Simulation summary

We ran DFT (r2SCAN) on Ca₂Cu₃Si (space group Cm, no. 8) and found that its energy of formation is -0.26 eV per atom.

We ran DFT (r2SCAN) on NdAuAl (space group Pnma) and found that its energy of formation is -0.82 eV per atom.

We ran DFT (r2SCAN) on Ra₃(AsO₄)₂ (space group R3̄m, no. 166) and found that its energy of formation is -2.46 eV per atom.

When HfPd₂Pt (space group P4/mmm, no. 123) is calculated with DFT (r2SCAN), the energy of formation is -0.98 eV per atom.

When BaPdSn₄ (space group Cmcm, no. 63) is calculated with DFT (r2SCAN), the energy of formation is -0.48 eV per atom.

We ran DFT (r2SCAN) on SrZrP₂ (space group R3m, no. 160) and found that its energy of formation is -1.35 eV per atom.

We ran DFT (r2SCAN) on Ti₅Pd₄P₄ (space group I4/m, no. 87) and found that its energy of formation is -1.02 eV per atom.

We ran DFT (r2SCAN) on YMg₁₁Au (space group C2/m, no. 12) and found that its energy of formation is -0.15 eV per atom.